Formula & Symmetry & System & Method & Remark & Result \\
\hline
cobalt disilicide & - & densely packed, square-faceted A step on the (111) facet, fluorite structure, unreconstructed, full Si-Co-Si trilayer termination, stoichiometric single-layer step on vicinal (112), terrace width 8.7 Å, second most stable edge in PBEsol at midpoint chemical potentials, lowest-coordinated edge atom 5-fold Si & r2SCAN+rVV10 on rescaled PBEsol geometries & this method missed its lab check & ledge formation energy per edge repeat unit 1217 meV; ledge energy per unit length 324.3 meV/Å \\
H interstitial in 1:4:1 (In:Ga:Zn) amorphous In-Ga-Zn oxide & - & realization no. 4 of the 174-atom cell & HISS + transition-state theory with r2SCAN prefactors & a learned potential made the glass; the activation energy is too high, to judge by measurements & log₁₀(D / cm² s⁻¹) in charge state +1 at 100 °C -24.4; log₁₀(D / cm² s⁻¹) in charge state +1 at 200 °C -19.7; log₁₀(D / cm² s⁻¹) in charge state +1 at 300 °C -16.7; log₁₀(D / cm² s⁻¹) in charge state +1 at 400 °C -14.6 \\
BuOH adsorbed on bare monoclinic WO3(001) & - & coverage 0.92 per nm², intact & r2SCAN+rVV10 & - & slab deformation energy 0.28 eV; distortion energy of the adsorbate, E_dist,ads 0.06 eV; interaction energy (E_int) of the distorted fragments, adsorbate and surface -1.89 eV; nonlocal correlation contribution to the adsorption energy (dispersion) -0.40 eV \\
reaction ScCp2Cl(g) + 4 Al(CH3)3(g) + H2(g) → Al3Sc(s) + AlCl(g) + 2 CpH(g) + 12 CH3(g) & - & - & r2SCAN+rVV10//rev-vdW-DF2 & this method missed its lab check, putting depositions too far uphill & ΔE_rxn (electronic) 22.91 eV; thermodynamic driving force as ΔG of reaction at 200 °C, each gas at 1 bar 16.16 eV; thermodynamic driving force as ΔG of reaction at 300 °C, each gas at 1 bar 14.95 eV; thermodynamic driving force as ΔG of reaction at 400 °C, each gas at 1 bar 13.76 eV \\
α-cristobalite SiO2(101) at a single-silanol coverage of 4.9 groups/nm² & - & etch step (*O)3ZrF + HCl(g) → (*O)2ZrClF···*OH (HCl adding across the Zr-O back bond; Zr in place of the reacting Si atom), 1.63 nm² slab model & HSE06-D3(BJ)//r2SCAN+rVV10 & not checked against measurements; a lower adsorbed state, with the proton already passed, may exist & binding energy of the reactant to the surface (negative if bound) -0.44 eV \\
one He atom on a free-standing trigonal prismatic (1H) WS2 monolayer with one top-plane S atom removed & - & TS geometry for crossing the membrane & r2SCAN+rVV10 & - & guest harmonic frequency ω (highest mode, sheet held rigid) 1014 cm⁻¹; harmonic vib. freq. of the guest (2nd highest, frozen host) 903 cm⁻¹ \\
amorphous In-Ga-Zn-O (In:Ga:Zn = 3:2:1) & - & O atom (neighbours Zn at 1.94 Å (which has 4 O), In at 2.09 Å (5 O), In at 2.10 Å (5 O)), quenched, defect-free, sample ID 2 & HSE06 ΔSCF on r2SCAN geometries & not checked against measurements; a learned potential made the glass & ΔE_B(O 1s) with respect to the pristine-film O average -0.37 eV \\
2H-tungsten(IV) selenide & P6_3/mmc, No. 194 & interstitial zinc, Δμ_i = 0 for all elements, relative to the elemental phases & rev-vdW-DF2 with HSE06 band edges & a lower state may be missing; not checked against measurements & defect formation energy at mid-gap 1.91 eV; favoured charge state with the Fermi energy at the middle of the band gap 0.00 e \\